Simulation summary

MgCd3SeTe3 (R3m), neutral Se vacancy, 32-atom cell, from the pure elements
functional: PET-MAD-S 1.6 (machine-learned potential)
E_form: 3.93 eV

Mg3Ga2O6 (R3m), neutral Ga vacancy (5-fold site), 33-atom cell, from the pure elements
functional: r2SCAN meta-GGA
E_form: 9.42 eV

CoNi₂Cu₃Al₆ (Cmmm), neutral Ni on the Cu site (next to 8 Al, 3 Cu and 3 Ni), supercell size: 24 atoms, reference: pure elements
functional: PET-OMat-S (machine-learned potential)
E_form: -0.86 eV

BiSbTe₂Se, neutral Te on the Se site (next to 3 Sb) in a sheet, supercell size: 20 atoms, reference: pure elements
functional: GGA-PBEsol
E_form: 0.18 eV

Ge₃Si₇ (I4̄m2), neutral vacant Si site (site 2 of 4), Si-rich case, periodic cell with 50 atoms
functional: r2SCAN meta-GGA
E_form: 4.09 eV

La₂Zn₂In₃ (P2₁/m), neutral vacant La site (12-fold site), supercell size: 28 atoms, reference: pure elements
functional: PET-OMAD-S (machine-learned potential)
E_form: 2.88 eV

Zr₃SeTe₅ (P3m1), neutral vacant Zr site (site 3 of 3), supercell size: 36 atoms, reference: pure elements
functional: rVV10
E_form: 4.39 eV

Pd2Ni2GeSi (P4mm), neutral Pd vacancy (next to 4 Ge, 4 Ni, 4 Pd and 1 Si), 24-atom cell, from the pure elements
functional: r2SCAN meta-GGA
E_form: 1.68 eV

ZrS₂ (C2/m), neutral vacant Zr site (site 1 of 2), S-rich case, periodic cell with 36 atoms
functional: DFT-LDA
remark: doubtful: it includes the strain energy of another functional's geometry
E_form: 2.60 eV

La₂Rh₄CuSn₃ (P4̄m2), neutral vacant Sn site (4-fold site), supercell size: 30 atoms, reference: pure elements
functional: GGA-PBEsol
E_form: 2.18 eV

MgZnTe₂ (Pnma), neutral vacant Zn site, supercell size: 32 atoms, reference: pure elements
functional: r2SCAN meta-GGA
E_form: 2.76 eV

Y₄Ni₂InSn₄ (P1̄), neutral vacant Y site (16-fold site), supercell size: 33 atoms, reference: pure elements
functional: r2SCAN meta-GGA
E_form: 3.19 eV

MgZn₂O₃ (I4̄m2), neutral interstitial H atom, supercell size: 30 atoms, reference: pure elements
functional: optB88-vdW
remark: doubtful: it includes the strain energy of another functional's geometry
E_form: 1.80 eV

MnZn₂O₃ (Cc), neutral vacant Mn site, supercell size: 36 atoms, reference: pure elements
functional: HSE06 hybrid DFT
remark: doubtful: it includes the strain energy of another functional's geometry
E_form: 5.19 eV

Pt₈Au (I4/mmm), neutral vacant Pt site (next to 1 Au and 11 Pt), Pt-rich case, periodic cell with 27 atoms
functional: r2SCAN meta-GGA
E_form: 0.78 eV

CuAu-ordered Ga₂AsSb, neutral vacant As site, supercell size: 32 atoms, reference: pure elements
functional: r2SCAN meta-GGA
E_form: 3.64 eV

SrCu₂Al₃ (Cmcm), neutral Cu on the Al site (8-fold site), supercell size: 24 atoms, reference: pure elements
functional: r²SCAN+D3(BJ)-ATM+SOC
remark: doubtful: it includes the strain energy of another functional's geometry
E_form: 0.56 eV

LaPdGa (P6̄m2), neutral interstitial Pd, supercell size: 36 atoms, reference: pure elements
functional: GGA-PBEsol
remark: doubtful
E_form: -0.08 eV

La₂Zn₃GaGe₄ (P4̄m2), neutral Zn on the La site, supercell size: 30 atoms, reference: pure elements
functional: HSE06 hybrid DFT
remark: doubtful: it includes the strain energy of another functional's geometry
E_form: 3.29 eV

Cs2K2HgAs2 (R-3m), neutral Cs-on-K antisite, 28-atom cell, from the pure elements
functional: BLYP
remark: doubtful: it includes the strain energy of another functional's geometry
E_form: 0.06 eV

In₃PAs₂ (P6₃mc), neutral interstitial F atom, supercell size: 36 atoms, reference: pure elements
functional: r2SCAN meta-GGA
E_form: -2.32 eV

Na₄UO₅ (I4/m), neutral vacant Na site, supercell size: 40 atoms, reference: pure elements
functional: r2SCAN meta-GGA
remark: doubtful: it includes the strain energy of another functional's geometry
E_form: 4.31 eV

Zr₂Ir₃PtSi₄ (P4̄m2), neutral vacant Ir site (5-fold site), supercell size: 40 atoms, reference: pure elements
functional: r²SCAN+rVV10
remark: doubtful: it includes the strain energy of another functional's geometry
E_form: 2.76 eV

Fr₂Ni₃S₄ (Fmmm), neutral vacant Ni site (site 1 of 2), supercell size: 36 atoms, reference: pure elements
functional: HSE06 hybrid DFT
remark: doubtful: it includes the strain energy of another functional's geometry
E_form: 3.67 eV

CaMg₅Se₆ (C2/m), neutral vacant Mg site (site 2 of 3), supercell size: 36 atoms, reference: pure elements
functional: SG4
remark: doubtful: it includes the strain energy of another functional's geometry
E_form: 4.40 eV

PuRh₃ (Pm3̄m), neutral vacant Pu site, Pu-rich case, periodic cell with 32 atoms
functional: DFT-LDA
remark: doubtful: the cells may be in different spin or electronic states, so their differences needn't come from the stated change
E_form: -2.41 eV

Ta₆Nb (R3̄), neutral Ta on the Nb site, Ta-rich case, periodic cell with 35 atoms
functional: r2SCAN meta-GGA
remark: doubtful: the reference from which the result counts may be unsound
E_form: 0.06 eV

Sc2ZrPd3 (P4/mmm), neutral Zr vacancy, 24-atom cell, from the pure elements
functional: MACE-MPA-0 (machine-learned potential)
E_form: 1.90 eV

Al₂Te₂ClBr (Cm), neutral vacant Al site (next to 1 Br), supercell size: 36 atoms, reference: pure elements
functional: rVV10
remark: doubtful
E_form: 3.06 eV

GeSi13C2 (Cm), neutral Si vacancy (site 4 of 10), 32-atom cell, from the pure elements
functional: r2SCAN meta-GGA
remark: doubtful: a label or description may not fit the structure that was computed
E_form: 1.71 eV

Na₅H₄F (R3̄m), neutral interstitial Na, supercell size: 30 atoms, reference: pure elements
functional: r2SCAN meta-GGA
E_form: 3.45 eV

Ti₅Ga₂Sn (Fmmm), neutral vacant Ti site (site 1 of 3), supercell size: 32 atoms, reference: pure elements
functional: GGA-PBEsol
E_form: 2.22 eV